With MACE-MPA-0 (machine-learned potential), we obtain for Sn2Sb2Te2Se3 (Cm) a mean atomic volume of 31.7 Å3/atom. With optB88-vdW, we obtain for ScTiMn4 (F-43m) a mean atomic volume of 13.1 Å3/atom. Calculations on CaHe2TiF6 (Fm-3m) with r²SCAN+D3(BJ) yield a static dielectric constant κ of 6.0. Calculations on Al5NAs2PSb (Cm) with DFT (PBEsol) yield a heat of formation of -0.43 eV/atom. With DFT (PBEsol), we obtain for Cs2Rb2Mg3CdP4 (Fmm2) a K_0 of 24 GPa. With DFT (r2SCAN), we obtain for In2GaAl2Sb5 (R3m) (at 2 GPa) a lowest q = 0 optical phonon frequency ν_opt (minus sign if imaginary) of 27.59 1/cm. With hybrid DFT (HSE06), we obtain for GaAl3As2PSb (Pm) (+1% biaxial strain in the (001) plane) a mean atomic volume of 24.2 Å3/atom. Calculations on PbZnS2 (Pmn21) (at 4 GPa) with rVV10 yield a mean atomic volume of 22.0 Å3/atom.